r²SCAN gives InAl5PAs5 (space group Pmm2) a formation energy per atom of -0.59 eV atom⁻¹.
HSE06 gives Ag2Zn2AlGaS6 (space group P1) a formation energy per atom of -0.82 eV atom⁻¹.
PBEsol gives Mg2SnTe4 (space group I-42m) a formation energy per atom of -0.46 eV atom⁻¹.
optB88-vdW gives SrMg2Au2Si2 (space group R-3m) (remark: doubtful: it includes the strain energy of another functional's geometry) a formation energy per atom of -0.52 eV atom⁻¹.
PET-MAD-S 1.6 (machine-learned potential) predicts that Ba2Pt4CuGe3 (space group P-4m2) has a formation energy per atom of -0.74 eV atom⁻¹.
r2SCAN+rVV10 predicts that C14H24CoN2O15P4 (space group C2/c) has a formation energy per atom of -0.80 eV atom⁻¹.
vdW-DF-cx gives Fe6O (space group P-31m) a formation energy per atom of -0.14 eV atom⁻¹.
HSE06 predicts that ScAgTe2 (space group P3m1) has a formation energy per atom of -0.97 eV atom⁻¹.
PBEsol gives VRhTe (space group F-43m) a formation energy per atom of -0.13 eV atom⁻¹.
rVV10 gives C16H12O2Se9 (space group P-1) a formation energy per atom of 0.08 eV atom⁻¹.
r2SCAN+SOC gives Zn2InSb2 (space group P-3m1) a formation energy per atom of -0.04 eV atom⁻¹.
RPA@r2SCAN predicts that Al2H2FBr3 (space group P3m1) has a formation energy per atom of -0.80 eV atom⁻¹.